Formula, Symmetry, Case, Theory, Remark, ¹⁰¹Ru isotropic hyperfine constant [MHz], b(¹⁰¹Ru) [A∥ = a + 2b] [MHz]
tetragonal STO, -, "Ru_{Ti} defect, charge +2, spin 1, about C1 symmetry, nucleus: Ru with 6 O at 1.86 to 1.97 Å, part of the defect and with the most spin", DFT-HSE06, "transition-metal guests' couplings missed their lab check; some of the distortion may be the host's own; the orbital term is left out, and may be large", 68.0, -15.4
wurtzite AlN, P63mc, "Ru on Al's site, charge +2, spin 1/2, about Cs symmetry, nucleus: Ru with 4 N at 1.86 to 1.96 Å, part of the defect and with the most spin", DFT-HSE06, "transition-metal guests' couplings missed their lab check; the orbital term is left out, and may be large", 56.9, -29.9
rutile titania, No. 136, "Ru_{Ti} defect, charge +2, spin 1, about C2 symmetry, nucleus: Ru with 6 O at 1.80 to 2.07 Å, part of the defect and with the most spin", DFT-HSE06, "transition-metal guests' couplings missed their lab check; the orbital term is left out, and may be large", 70.5, -14.9